DFT results

bare β-Si3N4(0001), surface Si atom (bonded to 3 N and H; 0.4 Å below the adsorbate-free surface's top heavy atom) beside intact adsorbed SiH3(NiPr2), coverage 0.67 per nm²
functional: r2SCAN+rVV10
remark: the surface is metastable, as it has a lower form; at best metastable, as a reacted form is lower
minimum Si–N bond length: 1.62 Å
Si-N bond length (max): 1.78 Å
d_Si-H: 1.64 Å